Computed values

| Formula | Case | Functional | Remark | Hf 4f7/2 core-level shift with respect to the substrate line [eV] |
|---|---|---|---|---|
| fluorinated monoclinic HfO2(-111), with 18.3 F per nm² | surface Hf atom (bonded to 4 F and 4 O; 2.2 Å below the adsorbate-free surface's top heavy atom) beside intact adsorbed MeSH, coverage 0.76 per nm² | PBEsol ΔSCF on r²SCAN+rVV10 geometries | its lab check passed, but had no case like this; the surface is metastable, as it has a lower form; a bond of the surface opens; less sure for a transition metal in a compound | 0.93 |